Simulation summary

Calculations on one impact of a neutral 25 eV Ar atom on a-SiO2 with 1.4 free OH/nm² (incident along the normal, aimed at a point 0.1 Å from the middle of the widest gap between the top atoms, on a line that passes 0.78 Å from O 3.4 Å below the top and 1.48 Å from Si 3.7 Å below the top, slab at 0 K) with r2SCAN molecular dynamics (remark: not checked against measurements; one trajectory, not a mean; a learned potential made the glass) yield a θf (scattered Ar, from normal) of 22 deg and an angle between the incoming and outgoing velocity vectors of the reflected argon of 158 deg.